Simulation summary

WC gives monoclinic Cd3Sc3As3SeS2 (Cm, no. 8) (remark: doubtful: it includes the strain energy of another functional's geometry) a CdScAsS–CdScAsSe mixing energy (R3m endmembers as reference) of -0.103 meV/atom.